First-principles data

MgGe₃Te₄ (space group Cm, no. 8), temperature: 300 by Boltzmann equation in r²SCAN+rVV10 → direction-averaged lattice contribution to the thermal conductivity at 300 K from Boltzmann transport theory at the r2SCAN level 1.96 W/(m·K), r2SCAN BTE phonon thermal conductivity κph in the direction of poorest heat conduction at 300 K 1.55 W/(m·K), max-to-min anisotropy ratio of the phonon thermal conductivity at 300 K from r²SCAN BTE calculations 1.58, average frequency-normalised phonon linewidth at 300 K (Boltzmann transport, r2SCAN) 2.88 %, fraction of the phonon thermal conductivity carried by interband tunneling at 300 K (r2SCAN BTE) 9.39 %